Simulation summary

Compound	Symmetry	Case	Functional	Remark	Result
Au3VSe4	P-43m	+0.75% biaxial strain in the (110) plane	PBEsol+DMFT	-	long-time d-shell moment in the paramagnet (maximum over sites) 0.127 μB; largest instantaneous d-shell magnetic moment 1.794 μB
Ba2V3O9	P2_1, No. 4	+2.25% uniaxial strain along [001]	PBEsol+DMFT	-	long-time d-shell moment in the paramagnet (maximum over sites) 0.993 μB; largest instantaneous d-shell magnetic moment 1.576 μB
MnFeZn4	P4/mmm, No. 123	-0.8% uniaxial strain along [100]	PBEsol+DMFT	-	long-time d-shell moment in the paramagnet (maximum over sites) 3.141 μB; largest instantaneous d-shell magnetic moment 3.360 μB
NbZr2CN2	I4mm	-	PBEsol+DMFT	-	long-time d-shell moment in the paramagnet (maximum over sites) 0.101 μB; largest instantaneous d-shell magnetic moment 1.621 μB; quasiparticle mass enhancement 1/Z 1.067
MnPd7	Fm-3m, No. 225	-	PBEsol+DMFT	not the ground state	long-time d-shell moment in the paramagnet (maximum over sites) 4.224 μB; largest instantaneous d-shell magnetic moment 4.289 μB
Sc3CoPd2	P4/mmm	-	PBEsol+DMFT	-	long-time d-shell moment in the paramagnet (maximum over sites) 0.308 μB; largest instantaneous d-shell magnetic moment 1.440 μB; quasiparticle mass enhancement 1/Z 1.263
H4CrO2Br2	C2/m, No. 12	-	PBEsol+DMFT	-	long-time d-shell moment in the paramagnet (maximum over sites) 3.933 μB; largest instantaneous d-shell magnetic moment 3.983 μB
Co2FeGa	P4/mmm, No. 123	on the lattice of Co2FeAl	PBEsol+DMFT	-	long-time d-shell moment in the paramagnet (maximum over sites) 2.489 μB; largest instantaneous d-shell magnetic moment 2.714 μB
VRuIrGa	F-43m	at 1.5 GPa	PBEsol+DMFT	-	long-time d-shell moment in the paramagnet (maximum over sites) 0.827 μB; largest instantaneous d-shell magnetic moment 1.938 μB; quasiparticle mass enhancement 1/Z 1.713
Ti2Si3C5	R3m, No. 160	-	PBEsol+DMFT	-	long-time d-shell moment in the paramagnet (maximum over sites) 0.031 μB; largest instantaneous d-shell magnetic moment 1.476 μB
TiMoN	Pmn2_1, No. 31	-	PBEsol+DMFT	-	long-time d-shell moment in the paramagnet (maximum over sites) 0.098 μB; largest instantaneous d-shell magnetic moment 1.748 μB; quasiparticle mass enhancement 1/Z 1.153
FePt2Hg	P4/mmm	-	PBEsol+DMFT	-	long-time d-shell moment in the paramagnet (maximum over sites) 2.851 μB; largest instantaneous d-shell magnetic moment 3.003 μB